formula; functional; remark; migration barrier of the pair of substitutional Sn and a vacancy on Ru sites (along [1-100]) [eV]; migration barrier of the pair of substitutional Sn and a vacancy on Ru sites (along [11-2-3]) [eV]
Sn diffusion along the (11-22)[1-100] symmetric tilt grain boundary in hcp Ru; DFT (PBEsol); the same calculation in r2SCAN missed its lab check; 2.37; 1.91